Simulation summary

| Crystal | Space group | Case | Theory | WF [eV] |
|---|---|---|---|---|
| Pd8Ge2As (20-1) | C2/m, monoclinic | - | r²SCAN | 4.8 |
| SnRhTa (110) | F-43m, cubic | - | r²SCAN | 4.4 |
| Ti4LiN5 (310) | I4/m, tetragonal | - | r²SCAN | 3.2 |
| GdIr3B2 | P6/mmm | (21-31) surface | r²SCAN | 4.3 |